Formula & Functional & Result \\
\hline
BiI3/SnSe2 heterobilayer & HSE06 with r2SCAN's spin-orbit shift & computed bandgap of SnSe2 1.45 eV; computed bandgap of BiI3 2.16 eV \\
Mo0.5W0.5S2 on WSeS & HSE06 with r2SCAN's spin-orbit shift & computed bandgap of WSeS 1.90 eV; computed bandgap of Mo0.5W0.5S2 2.05 eV \\